First-principles data

compound & symmetry & system & functional & result \\
\hline
D019 Fe3Sn & P63/mmc & (0001) surface & DFT (r2SCAN) & surface energy 1.50 J/m² \\
orthorhombic CoMn$_3$ & Cmcm & (010)-oriented surface & DFT (r2SCAN) & work function 4.65 eV \\